Calculated properties

At the r²SCAN + Landauer transport level, S at the Σ3(110) twist GB in bcc Mo (substituting for Mo, 2.37 solute atoms per nm²) (remark: this method missed its lab check on pure metals' clean boundaries; the solute changed the boundary's structure; may not be converged) shows a solute-induced increase in specific grain boundary resistance of 0.149 fΩ m², a Sharvin-corrected specific resistance of 0.909 fΩ m², an electron reflection coefficient R (mean) of 51.3 % and a Landauer conductance per unit cross-sectional area of 0.5637 ×10¹⁵ S/m².

According to PBEsol + Landauer transport, substitutional W on Al sites at the Σ3 (112)[1-10] STGB in CsCl-structured RuAl (1.15 solute atoms per nm²) (remark: the same calculation in r2SCAN missed its lab check on pure metals' clean boundaries; may not be converged) has a solute-induced increase in specific grain boundary resistance of 0.060 fΩ m², a Sharvin-corrected specific resistance of 0.682 fΩ m², an electron reflection coefficient R (mean) of 48.2 % and a Landauer conductance per unit cross-sectional area of 0.7070 ×10¹⁵ S/m².